Calculated properties

## InGaS<sub>2</sub> (#31), In<sub>Ga</sub><sup>0</sup> center, pure-element reservoirs, 32-atom supercell
r²SCAN results
remark: doubtful: it includes the strain energy of another functional's geometry
defect formation energy: 0.12 eV

## anatase hafnia, V<sub>O</sub><sup>0</sup> center, 30-atom simulation cell, O-rich chemical potentials
PBEsol results
remark: doubtful: it includes the strain energy of another functional's geometry
defect formation energy: 6.97 eV

## SnSi<sub>3</sub> (#31), V<sub>Si</sub><sup>0</sup> center (next to 4 Si), 32-atom simulation cell, Sn-rich chemical potentials
LDA results
remark: doubtful: it includes the strain energy of another functional's geometry
defect formation energy: 2.44 eV

## CdHgSe2 (P3m1), neutral Se vacancy (next to 1 Cd and 3 Hg), 36-atom cell, from the pure elements
PET-OMAD-S+D3(BJ) (machine-learned potential) results
defect formation energy: 1.62 eV

## SrSi<sub>2</sub> (strontium disilicide) (#212), V<sub>Si</sub><sup>0</sup> center, 24-atom simulation cell, Si-rich chemical potentials
PET-MAD-S 1.6 (machine-learned potential) results
defect formation energy: 0.62 eV

## ZrTi2N3 (P2/m), neutral N vacancy (site 1 of 4), 24-atom cell, from the pure elements
MACE-MPA-0 (machine-learned potential) results
defect formation energy: 2.71 eV

## WMoS<sub>4</sub> (#164), W<sub>Mo</sub><sup>0</sup> center, pure-element reservoirs, 48-atom supercell
LDA results
remark: doubtful: it includes the strain energy of another functional's geometry
defect formation energy: 0.20 eV

## NbWS<sub>4</sub> (#160), V<sub>S</sub><sup>0</sup> center (site 1 of 4), pure-element reservoirs, 24-atom supercell
SevenNet-0 (machine-learned potential) results
remark: doubtful: it includes the strain energy of another functional's geometry
defect formation energy: 3.02 eV

## InGa<sub>2</sub>As<sub>3</sub> (#156), In<sub>Ga</sub><sup>0</sup> center (site 2 of 2), pure-element reservoirs, 24-atom supercell
PBE+D3 results
remark: doubtful: it includes the strain energy of another functional's geometry
defect formation energy: 0.20 eV

## SnSi<sub>2</sub>O<sub>6</sub> (#5), V<sub>O</sub><sup>0</sup> center (site 2 of 3), pure-element reservoirs, 36-atom supercell
PBEsol results
defect formation energy: 5.28 eV

## SnSiC2 (P3m1), neutral Sn-on-Si antisite (site 3 of 3), 36-atom cell, from the pure elements
PW91 results
remark: doubtful: it includes the strain energy of another functional's geometry
defect formation energy: 1.71 eV

## BaCuRuAs<sub>2</sub> (#119), V<sub>Ru</sub><sup>0</sup> center, pure-element reservoirs, 25-atom supercell
r²SCAN results
defect formation energy: 0.35 eV

## GeSi<sub>3</sub>O<sub>8</sub> (#5), V<sub>Si</sub><sup>0</sup> center (site 2 of 2), pure-element reservoirs, 24-atom supercell
LDA results
remark: doubtful: it includes the strain energy of another functional's geometry
defect formation energy: 16.08 eV

## δ-molybdenum mononitride (#186), O<sub>i</sub><sup>0</sup> center, 32-atom simulation cell, N-rich chemical potentials
PBE results
defect formation energy: 4.25 eV

## SnGe3 (R3m), neutral Sn vacancy, 28-atom cell, Sn-rich
WC results
remark: doubtful: it includes the strain energy of another functional's geometry
defect formation energy: 1.75 eV

## YSc<sub>6</sub>AlN<sub>8</sub> (#12), V<sub>N</sub><sup>0</sup> center (next to 5 Sc and 1 Y), pure-element reservoirs, 32-atom supercell
PBEsol results
remark: doubtful: it includes the strain energy of another functional's geometry
defect formation energy: 3.58 eV